With B2GP-PLYP-D3(BJ)//ωB97X-D3(BJ), we obtain for the gas-phase dissociative ionization e⁻ + Ni(vtms)(CO)3 → Ni(CO)3 + SiMe3(vinyl)⁺ + 2 e⁻ (vtms: vinyltrimethylsilane) (remark: not checked against measurements; the double hybrid and the other functionals disagree) a thermodynamic threshold energy at 0 K of 10.44 eV. With PBE0-D3(BJ)//ωB97X-D3(BJ), we obtain for the gas-phase dissociative electron attachment e⁻ + NbCl4(NEtMe) → NbCl4⁻ + NEtMe (remark: not checked against measurements) a thermodynamic threshold energy at 0 K of -0.13 eV. With ωB97M-V//ωB97X-D3(BJ), we obtain for the gas-phase ion-pair formation e⁻ + Cr(CO)4(PF3) → Cr(CO)3(PF3)⁻ + CO⁺ + e⁻ (remark: not checked against measurements) a thermodynamic threshold energy at 0 K of 13.99 eV. With PBE0-D3(BJ)//ωB97X-D3(BJ), we obtain for the gas-phase dissociative electron attachment e⁻ + Co(CO)2(NO)(PMe3) → Co(CO)(NO)(PMe3)⁻ + CO (remark: not checked against measurements) a thermodynamic threshold energy at 0 K of 0.74 eV. With CCSD(T)//ωB97X-D3(BJ), we obtain for the gas-phase dissociative ionization e⁻ + BCl2(OtBu) → BCl(OtBu)⁺ + Cl + 2 e⁻ (remark: not checked against measurements) a thermodynamic threshold energy at 0 K of 11.14 eV. Calculations on the gas-phase dissociative electron attachment e⁻ + YCl2(NHtBu) → YCl(NHtBu) + Cl⁻ with B2GP-PLYP-D3(BJ)//ωB97X-D3(BJ) (remark: not checked against measurements) yield a thermodynamic threshold energy at 0 K of 1.84 eV. Calculations on the gas-phase ion-pair formation e⁻ + ZrCl3(hfac) → ZrCl3⁺ + hfac⁻ + e⁻ (hfac: hexafluoroacetylacetonato) with ωB97M-V//ωB97X-D3(BJ) (remark: not checked against measurements) yield a thermodynamic threshold energy at 0 K of 8.94 eV. Calculations on the gas-phase dissociative ionization e⁻ + Ge(NMe2)2 → Ge(NMe2) + NMe2⁺ (rearranged) + 2 e⁻ with r2SCAN-D4//ωB97X-D3(BJ) (remark: not checked against measurements) yield a thermodynamic threshold energy at 0 K of 8.68 eV. With B2GP-PLYP-D3(BJ)//ωB97X-D3(BJ), we obtain for the gas-phase dissociative ionization e⁻ + YCl3(PMe3) → YCl2(PMe3)⁺ + Cl + 2 e⁻ (remark: not checked against measurements) a thermodynamic threshold energy at 0 K of 11.00 eV. Calculations on dissociative attachment of an electron to the isolated 1:1 pyridine adduct of NbCl5 to give the NbCl5⁻ anion and free pyridine (py: pyridine) with r2SCAN-D4//ωB97X-D3(BJ) (remark: not checked against measurements) yield a thermodynamic threshold energy at 0 K of -1.86 eV. Calculations on the gas-phase ion-pair formation e⁻ + La(SiMe3)Cl2 → La(SiMe3)Cl⁺ (rearranged) + Cl⁻ + e⁻ with ωB97M-V//ωB97X-D3(BJ) (remark: not checked against measurements) yield a thermodynamic threshold energy at 0 K of 7.06 eV. With CCSD(T)//ωB97X-D3(BJ), we obtain for the gas-phase dissociative electron attachment e⁻ + AlMe3(PH3) → AlMe2(PH3)⁻ (as loosely held pieces) + CH3 (remark: not checked against measurements) a thermodynamic threshold energy at 0 K of 2.83 eV.